Simulation summary

With ωB97M-V/SMD//B3LYP-D4 with 12 explicit outer waters, we obtain for [VO(C4H4O6)(OH)(H2O)2]⁰(aq) (octahedral, singlet, ligand bound by 1 alcohol O and 1 carboxyl O, protonated at alcohol O and carboxyl O; ligand, in any protonation state: L-tartrate) a net IAO charge on the outer-sphere waters of 0.18 e. With HSE06 ΔSCF on r2SCAN+rVV10 geometries, we obtain for a surface Al atom (bonded to 5 O; 1.5 Å below the adsorbate-free surface's top heavy atom) beside the adsorbed product of the step BCl3 → BCl2* + Cl* on bare α-Al2O3(0001) (coverage 0.73 per nm²) (remark: its lab check passed, but had no case like this; the product may have lower forms) an Al 2p3/2 CLS relative to the substrate component of 0.14 eV. With r2SCAN+rVV10, we obtain for the reaction Ge-Ge + HCl → Ge-Cl + H-Ge of one molecule with one Ge-Ge bond in amorphous GeSe network (reacting bond 2.6 Å long, chosen for a low transition-state energy, attacked atom Ge bonded to 3 Se and 1 Ge, leaving atom Ge bonded to 2 Se and 1 Ge, angles 92° and 93° to the bond) (remark: this method missed its lab check on reaction energies; a learned potential made the glass; the attacked bond doesn't fully break) a free energy change of the reaction at 25 °C with every gaseous species at 1 bar of 0.78 eV, a free energy change of the reaction at 400 °C with every gaseous species at 1 bar of 1.37 eV and a free energy change of the reaction at 900 °C with every gaseous species at 1 bar of 2.11 eV. Calculations on a B–B defect pair (B(Ga)–B(Ga)) in wurtzite GaN [P6_3mc] (charge +1, C1 symmetry, local vibrational mode: the 12th highest of 13 found about its light atoms, in a phonon gap) with r2SCAN (remark: further local modes may be missing) yield a normalized kinetic energy distribution (KED) weight in the mode for a neighboring N atom 1.53 Å away from the defect's B of 0.24, a mode kinetic energy fraction on the defect B with the shorter nearest-neighbor B–N distance of 0.20, a fraction of the mode's kinetic energy on an N atom 1.52 Å from the defect's B (larger fraction of 2 such atoms) of 0.18 and a fraction of the mode's kinetic energy on an N atom 1.52 Å from the defect's B (smaller fraction of 2 such atoms) of 0.17. Calculations on the recoil ejection of Cl from the surface of (2×1)-reconstructed Si0.5Ge0.5(100) surface with one H bonded to each dimer atom and 3.3 HCl per nm² added afterward (kick along the outward normal to the Cl atom, which has 1 Cl-Si bond to the surface and is outermost, 1.22 nm² cell at 0 K, one trajectory after a recoil of 4.246 eV, the departing fragment being the kicked atoms with any ligands that hung on them, less any that have broken away) with r2SCAN molecular dynamics yield a peak binding force on the escaping fragment of 2.69 eV/Å and a rise of the departing fragment at the peak restoring force of 1.74 Å. Calculations on a Co interstitial defect (Co(i)) in polar orthorhombic ZrO2 with HSE06 (remark: a lower state may be missing; less sure for a partly filled d or f shell; the host's gap may be too narrow; this method missed its lab check) yield a (0/2-) transition level above the valence band of 4.97 eV and a (0/2-) transition level below the conduction band of 0.56 eV. With PW6B95-D3(BJ)//ωB97X-D3(BJ), we obtain for the gas-phase oxidative addition Rh(MeCp) + CH3CH2I → Rh(C2H5)(MeCp)I (remark: the same calculation in ωB97M-V missed its lab check on activation energies; backside and radical paths weren't searched) an enthalpy of activation at 298 K (triplet pathway, from separated reactants) of -59.4 kJ mol⁻¹. Calculations on an F atom (in ClF2; bonded to Cl) of reacted ClF3 (split into ClF2 (on Hf and O) and F (on Hf)) on hydroxylated m-HfO2(001) at a bridging OH coverage of 7.6 nm⁻² (coverage 0.95 × 10¹⁴ cm⁻²) with HSE06 ΔSCF on r2SCAN+rVV10 geometries (remark: not checked against measurements; other products may be lower; less sure, as electrons probably drifted into a level that the hole pulls down) yield a F 1s binding energy shift with respect to the mean F bonded to Cl in the free ClF3 molecule (3 atoms) of -1.66 eV. Calculations on the vapor-phase ligand metathesis of Sn(C2H5)(CH3)3 with Zn(C2H5)2 giving Sn(C2H5)2(CH3)2 and Zn(C2H5)(CH3) with ωB97M-V//ωB97X-D3(BJ) (remark: not checked against measurements) yield a ΔH of reaction at 298 K of -9.4 kJ mol⁻¹, a free enthalpy of reaction ΔrG at 100 °C and 1 bar of -7.9 kJ mol⁻¹, a free enthalpy of reaction ΔrG at 200 °C and 1 bar of -7.3 kJ mol⁻¹, a free enthalpy of reaction ΔrG at 300 °C and 1 bar of -6.8 kJ mol⁻¹ and a free enthalpy of reaction ΔrG at 400 °C and 1 bar of -6.2 kJ mol⁻¹. With PBE0-D3(BJ)//ωB97X-D3(BJ), we obtain for the product complex of the gas-phase ligand exchange Ti(CH3)CpCl2 + Al(CH3)3 → Ti(CH3)2CpCl + Al(CH3)2Cl (singlet state) (remark: not checked against measurements) a 298 K enthalpy referenced to the isolated reactants of -62.0 kJ mol⁻¹. Calculations on Cu diffusion along the coincidence interface of Ru(0001) with Ti(0001) (domain matching at 16:13 surface unit cells, 13.9° twist, Ti carrying strains of 2.2% and 2.2%) with r2SCAN (remark: this method missed its lab check; an idealized interface) yield a ΔE_sub of Cu relative to the most stable Cu state there of 0.00 eV. Calculations on interstitial H next to interstitial H in zinc-blende InP [F-43m] (charge 0, D2d symmetry, local vibrational mode: the 3rd highest of 3, mainly a rattling of the whole H2 molecule) with PBEsol at r2SCAN's lattice yield a vibrational wavenumber in the harmonic approximation using a cell with 64 sites and a single k point of 533 cm⁻¹. With r2SCAN, we obtain for non-polar orthorhombic (Pbcn) HfO2 with Y on 12.5% of the cation sites and W on 6.25% of the cation sites (stress-free, one quasi-random Hf26Y4W2O64 cell) (remark: not checked against measurements) a shortest cell edge in the pseudocubic setting of 4.944 Å, a middle pseudocubic lattice parameter of 5.242 Å and a longest pseudocubic axis of 5.766 Å. With PBE0-D3(BJ)/SMD//B3LYP-D4, we obtain for the aqueous oxidation of the Si-H bond of SiF3-H by H2SO5 (3 further explicit waters, etchant at 1 mol/L, its parts already together, multistep oxidation) (remark: this method missed its lab check; the change with temperature is unreliable) a log₁₀(k_TST/s⁻¹) per bond (80 °C, [preassociated etchant] = 1 M) of -0.9 and a log₁₀(k_TST/s⁻¹) per bond (130 °C, [preassociated etchant] = 1 M) of -0.3. Calculations on an O atom (bonded to 2 Ga and 1 Zn; 3.00 Å from the defect) at an O vacancy (charge 0; the missing O was bonded to 2 Ga and 1 Zn; nearest metals Ga at 1.4 Å, Ga at 1.7 Å, Zn at 2.1 Å, Ga at 3.5 Å and Ga at 3.8 Å) in Ga-Zn-O in the amorphous phase (Ga:Zn at. ratio 2:1) with LAK on r2SCAN geometries (remark: such values missed their lab check; a learned potential made the glass) yield a ¹⁷O QCC (C_Q) of 4.82 MHz. Calculations on SiCl4 adsorbed on the Cp-precovered, Ni/Si-terminated NiSi(111) surface (1.9 Cp/nm²) (supercell area of 1.54 nm²) with rev-vdW-DF2 (remark: this method missed its lab check on clean surfaces) yield an adsorption energy, with more negative values meaning stronger binding of -0.49 eV. With vdW-DF2, we obtain for ZnEt2 adsorbed on bare WC(0001), ending in W (coverage 1.14 per nm², reacted: split into ZnC2H5 (on W) and C2H5 (on W), 1 Zn-C bond opened) (remark: the same calculation in r2SCAN+rVV10 missed its lab check; other products may be lower) an energy of reactive adsorption from the gas phase, negative for exothermic adsorption of -1.79 eV. Calculations on the aqueous conversion of [TiF(OH)3(H2O)2]⁻ (distorted octahedral, doublet) to [TiF(OH)3]⁻ (tetrahedral, doublet) (any H2O consumed or released counted as liquid water) with LC-ωPBE-D3(BJ)/SMD//B3LYP-D4 with no outer waters (remark: not checked against measurements) yield a change in standard Gibbs free energy at 25 °C of -4.6 kJ mol⁻¹. With PBEsol ΔSCF on r2SCAN+rVV10 geometries, we obtain for a C atom (in C5H5Mn; bonded to H, 2 C and Mn; one of 5 alike) of the adsorbed product of the step Si-H* + MnCp2 → Si-Mn(C5H5)* + CpH on dimerized Si(100) (2×1) with a monolayer of H, one on each dimer atom (coverage 0.85 × 10¹⁴ cm⁻²) (remark: not checked against measurements; the product may have lower forms) a C 1s CLS relative to C coordinated to 4 H in an isolated CH4 molecule of -1.10 eV. Calculations on Au on Nb's site in NbN [P-6m2] with r2SCAN (remark: not checked against measurements) yield a defect formation energy of dissolved Au, chemical potentials fixed by bulk Au and bulk Nb of 5.69 eV. With r2SCAN+rVV10, we obtain for the band of the O-H stretch of weakly hydrogen-bonded OH bonded to Ga and In (one mode per cell) at the reacting site after the step O-H* + O-Si(SiCl3)Cl2* → (O)2Si(SiCl3)Cl* + HCl (earlier: Si2Cl6 binds at O-H and loses Cl as HCl; SiCl3 = trichlorosilyl) on amorphous InGaZnO4 surface carrying 6.9 × 10¹⁴ OH/cm² (1.2 nm² surface cell) (remark: such values missed their lab check in r2SCAN+rVV10; one small patch, and a learned potential made the glass; the product may have lower forms; rough for a hydrogen-bonded group) a Morse-corrected vibrational frequency of 3523 cm⁻¹. With RPBE, we obtain for Sn_3 on Mo(110)-(2×1)-O (0.5 ML, threefold hollow sites) (lowest-energy isomer identified, without surface reaction) (remark: the same calculation in r2SCAN+rVV10 missed its lab check) an average adatom–adatom binding energy per atom of the cluster, isolated-adatom reference (positive = attractive) of -0.06 eV, a binding energy of one atom to the rest of the adsorbed cluster, relative to an isolated adatom (positive if bound) of -0.14 eV and an Eb/n relative to isolated gas-phase atoms (positive = bound) of 2.75 eV. Calculations on the reaction Si-Si + HCl → Si-Cl + H-Si of one molecule with one Si-Si bond in amorphous SiO_x network with stoichiometry x = 1.5 (represented by Si44O66) (one 2.42 Å Si–Si bond chosen for a low-energy product, attacked Si bonded to 2 O and 2 Si, leaving Si bonded to 2 O and 2 Si at 102°, 111° and 117° to the bond) with transition-state theory on r2SCAN+rVV10 (remark: not checked against measurements; the glass is a bond-switching model; other bonds change too; may be several orders of magnitude too high; the highest of 3 saddles; no tunnelling or back reaction) yield a log10(k/s⁻¹) at 25 °C, with the molecule already next to the bond of -16.2 and a log10(r/s⁻¹) for the per-bond rate r at 25 °C and an equilibrium gas pressure of 1 bar of -20.2. Calculations on a Zn atom (bonded to 4 O; to 5 O without the defect; 2.65 Å from the defect) at interstitial H (charge -1; as a hydroxyl; nearest metals Zn at 2.4 Å, Zn at 2.6 Å, Zn at 2.6 Å, Zn at 2.6 Å and Zn at 2.7 Å) in Ga-Zn-O in the amorphous phase (Ga:Zn at. ratio 1:2) with LAK on r2SCAN geometries (remark: such values missed their lab check; a learned potential made the glass; metals trap two of the electrons, and in HSE06 such forms are almost never as stable as charge +1; includes a lasting rearrangement of the glass) yield a C_Q (e²qQ/h) of ⁶⁷Zn of 24.5 MHz.